First-principles data

With ωB97M-V//r²SCAN+rVV10, we obtain for tBuOH adsorbed on fluorinated α-Al2O3(0001), with 15.3 bridging F per nm² (undissociated, 0.73 molecules/nm²) (remark: not checked against measurements) an adsorption energy (negative if bound) of -0.38 eV. Calculations on an unsupported 0.68-nm-thick nanosheet with (112) faces, made of tetragonal NbAs (niobium arsenide) in I4$_{1}$md, tetragonal (asymmetric slab of 6 atomic layers, Nb-terminated top surface) with r2SCAN (remark: this method missed its lab check on elements' work functions; magnetic here, unlike the bulk, perhaps spuriously; counted from a Fermi level inside its gap) yield a work function (mean of the top and bottom faces) of 4.20 eV. With LDA on r²SCAN+rVV10 geometries, we obtain for a free-standing (-111) film of 6 cation layers cut from monoclinic (P21/c) HfO2 (bare, doped with 1 Si for Hf per 44 Å² cell, dopants in the outermost cation layer) (remark: the same calculation in r2SCAN+rVV10 missed its lab check) a segregation energy from the film's middle (negative if favorable) of -0.819 eV per Si. With r²SCAN+rVV10, we obtain for H2 adsorbed on wurtzite-structure (B4) CoO(0001) with 5.7 bridging OH per nm², standing in for the native oxide of cobalt (simulation cell cross-section 1.40 nm²) a shortest distance from the molecule's H to the surface's Co of 2.86 Å and a net Bader charge of the adsorbed molecule of -0.01 e.